wurtzite GaN, complex formed by a B atom occupying a Ga lattice site and a native N interstitial, charge +1, spin 1, about Cs symmetry, nucleus: Ga with 4 N at 1.93 to 1.96 Å, 4.27 Å from the atom with the most spin, mean of 2 alike by hybrid DFT (HSE06) (remark: the isotropic part lacks core polarization) -> principal ⁶⁹Ga hyperfine value (smallest in size) 17.1 MHz, principal ⁶⁹Ga hyperfine value (middle in size) 17.2 MHz, principal ⁶⁹Ga hyperfine value (largest in size) 22.9 MHz